Simulation summary

crystal	symmetry	method	result
MoPt6Ga	P4/mmm, tetragonal	DFT (r2SCAN)	resistivity–mean free path product along the worst axis 26.8 ×10⁻¹⁶ Ω m²; transport spin polarization 52 %
CoPd2Pt	P4mm, tetragonal	DFT (r2SCAN)	resistivity–mean free path product along the worst axis 11.5 ×10⁻¹⁶ Ω m²; transport spin polarization 17 %
YIrBi	P-62m, hexagonal	DFT (r2SCAN)	resistivity–mean free path product along the worst axis 55.6 ×10⁻¹⁶ Ω m²
Ba2CuAu6Ga	R-3m, rhombohedral	DFT (r2SCAN)	resistivity–mean free path product along the worst axis 30.5 ×10⁻¹⁶ Ω m²
Fe5GeB2	I4/mcm, tetragonal	DFT (r2SCAN)	resistivity–mean free path product along the worst axis 15.9 ×10⁻¹⁶ Ω m²; transport spin polarization 41 %
La5Ir2Sn2	Cmce, orthorhombic	DFT (r2SCAN)	resistivity–mean free path product along the worst axis 41.8 ×10⁻¹⁶ Ω m²
HfTi2NbC4	P2/m	DFT (r2SCAN)	resistivity–mean free path product along the worst axis 13.7 ×10⁻¹⁶ Ω m²
SrCa2Mg9	R-3m, rhombohedral	DFT (r2SCAN)	resistivity–mean free path product along the worst axis 17.0 ×10⁻¹⁶ Ω m²